| compound | symmetry | method | remark | ΔH<sub>mix</sub> from the Ia-3 end members Sn and Ge [meV per atom] |
|---|---|---|---|---|
| monoclinic ordered Sn<sub>0.75</sub>Ge<sub>0.25</sub> | Cc | DFT-PBE | doubtful: it includes the strain energy of another functional's geometry | 11.14 |